Q: What does SCAN give for W-site Li in orthorhombic tungsten diphosphide (dopant: Li, 25%)?
A: The mean density of states in a window of roughly ±0.4 eV centred on E$_{F}$ is 0.231 states/eV per atom.